1. bare germanium (001) wafer surface, 2×1 reconstructed, reaction C2H2(g) → C2H2* (addition to dangling bonds; one C atom bonds to each site) at the two atoms of one dimer (bare Ge and bare Ge), in-plane supercell area 2.56 nm²: r2SCAN+rVV10 distance between C and Ge at the transition state, the shorter of two bonds the reaction forms 2.11 Å, distance between C and Ge at the transition state, the longer of two bonds the reaction forms 2.90 Å, lower bound on ν‡ (imaginary mode, absolute value) 207 cm^-1